{"formula": "RbCdBr₂F", "sg": "#11", "xc": "r²SCAN+rVV10", "Bader volume averaged over Rb sites [Å3]": 27.6, "Bader volume averaged over Cd sites [Å3]": 16.7, "Bader volume averaged over Br sites [Å3]": 36.9, "Bader volume averaged over F sites [Å3]": 17.1}
{"formula": "Tl2ZnPu3O12", "sg": "C2/m", "xc": "DFT (r2SCAN)", "distance to the convex hull [meV/atom]": 124, "cohesive energy [eV per atom]": 4.82, "calculated density [g/cm3]": 7.53, "formation energy with SOC [eV per atom]": -2.138}